DFT results

formula	space group	theory	remark	result
LaO(OH)	Pmn21	r²SCAN	-	minimum principal strain per unit electric field along the polar axis -0.8 pC/N; maximum thickness-shear electromechanical coupling coefficient k² 6.0 %; largest transverse piezoelectric stress coefficient e31,f of a film clamped in plane 0.81 C/m2; largest ratio of the squared effective piezoelectric coefficient e31,f to the absolute permittivity 4.7 GPa
monoclinic Ga3Te4Cl	No. 11	r2SCAN+rVV10	-	calculated electronic band gap 0.25 eV
tetragonal Ag2CuTaSe4	No. 111	HSE	-	calculated electronic band gap 2.42 eV
LiBF4	P21	r²SCAN	-	calculated electronic band gap 9.79 eV
monoclinic oxovanadium(IV) hydroxide	No. 15	r2SCAN+D4	-	volume 8.4 Å^3/atom
monoclinic Na2PtS2	No. 12	r2SCAN+rVV10	-	enthalpy of formation -1.01 eV/atom
AgHgAuS2	P21/m	r2SCAN+rVV10	-	density 8.27 g/cm3; formation energy ΔE_cp relative to the most competing phases 16 meV atom⁻¹; crystal binding energy relative to isolated atoms 2.92 eV/atom
rhombohedral LiTaS3	No. 161	r²SCAN	-	net magnetic moment μ 0.00 Bohr magnetons per atom
orthorhombic KMgScTe3	No. 63	r2SCAN, of the electrons alone	-	index of refraction (n) 2.529; birefringence 0.501
rhombohedral Ag3TeSe3Cl	No. 160	a fit to the RPA's screening (on r2SCAN's bands)	-	inverse range of the dielectric screening 1.20 Å⁻¹
Cs2CaSiO4	Pca21	r²SCAN	-	net magnetic moment μ 0.00 Bohr magnetons per atom
tetragonal Ra2PbF6	No. 139	r2SCAN+rVV10	-	density 7.19 g/cm3; formation energy ΔE_cp relative to the most competing phases 21 meV atom⁻¹; crystal binding energy relative to isolated atoms 4.89 eV/atom
Ti2CF2	P-3m1	r2SCAN+rVV10	-	enthalpy of formation -2.44 eV/atom
orthorhombic La2TiO4S	No. 44	an independent-particle absorption spectrum (r2SCAN, shifted to G0W0's gap)	-	spread in the absorption edge across light polarizations 0.16 eV; calculated optical absorption edge minus bandgap 0.12 eV
tetragonal LiLaBi2	No. 129	r2SCAN+rVV10	-	density 8.29 g/cm3; formation energy ΔE_cp relative to the most competing phases -26 meV atom⁻¹; crystal binding energy relative to isolated atoms 3.64 eV/atom; Fermi-level density of states 0.32 per eV per atom
hexagonal LiBaSb	No. 194	an independent-particle absorption spectrum (r2SCAN+rVV10, shifted to HSE06's gap)	-	independent-particle electronic dielectric constant 8.49; Δn(ω→0) in the IPA 0.156; zero-frequency IPA refractive index n(0) 2.91; spread in the absorption edge across light polarizations 0.52 eV; calculated optical absorption edge minus bandgap 0.23 eV
Li4BaAl	P-3m1	r²SCAN	-	largest atomic magnetic moment 0.08 μ_B; J_s 0.02 T; magnitude of the spin polarization at the Fermi level 32 %; ferromagnetic stabilization energy relative to the lowest competing magnetic order 49 meV per magnetic atom
orthorhombic CrSeCl	No. 51	HSE	-	calculated lowest direct bandgap 0.71 eV
trigonal MgHfCdB3	No. 164	r²SCAN	-	net magnetic moment μ 0.00 Bohr magnetons per atom
rhombohedral BiAlTe	No. 166	optB86b-vdW	-	volume 33.4 Å^3/atom
Tl2PbSe2	R-3m	r²SCAN	-	clamped-ion permittivity ε_∞ computed with the r2SCAN functional 15.44
cubic Pb2ZnTeO6	No. 225	r²SCAN	-	density 9.11 g/cm3; formation energy ΔE_cp relative to the most competing phases 42 meV atom⁻¹; crystal binding energy relative to isolated atoms 3.93 eV/atom
tetragonal Li2ZnS2	No. 115	r2SCAN+rVV10	-	net magnetic moment μ 0.00 Bohr magnetons per atom
orthorhombic NbMoBeB2	No. 63	r²SCAN	-	net magnetic moment μ 0.00 Bohr magnetons per atom
MgThN2	P63/mmc	r²SCAN	-	volume 14.0 Å^3/atom
cubic Na7Cd	No. 225	linear response in PBEsol	-	electron-phonon coupling constant λ 0.46
tetragonal neodymium oxide bromide	No. 129	r2SCAN+D4	4f moments left out	net magnetic moment μ 0.00 Bohr magnetons per atom
tetragonal Ca4In2N	No. 141	r2SCAN+rVV10	-	hyperbolic window width ΔE 0.17 eV; chroma √(a*² + b*²) 4; CIE 1976 lightness (L*) 74; CIELAB a* 4; CIE b* 2; lowest principal plasma energy 1.49 eV
half-Heusler ScPtSb	F-43m	a calculation of effective masses (r2SCAN on HSE06+D3's structure, without spin-orbit coupling)	-	smallest principal effective mass of holes 0.37 m₀; effective hole mass m_h* along the direction of largest mass 0.37 m₀; splitting between the top two valence bands at the VBM 0.00 eV; minimum interband spacing to the next-higher band over near-edge electron states 0.78 eV; minimum energy spacing between the highest and second-highest valence bands near the band edge 0.00 eV; limited m*_DOS for electrons (r2SCAN) 2.77 m₀
SrCaS2	R-3m	a calculation of effective masses (r2SCAN on HSE06's structure, without spin-orbit coupling)	-	mean hole effective mass m_h* 0.93 m₀; electron density-of-states effective mass 1.06 m₀; effective electron mass m_n* in the direction of lowest mass 0.43 m₀; electron effective mass in the heaviest direction 0.43 m₀; energy separation to the next conduction band at the CBM 2.99 eV; hole density-of-states effective mass 1.39 m₀
tetragonal HfI	No. 129	rev-vdW-DF2	-	volume 30.1 Å^3/atom
KPbBi2	P4/mmm	r2SCAN+rVV10	-	net magnetic moment μ 0.00 Bohr magnetons per atom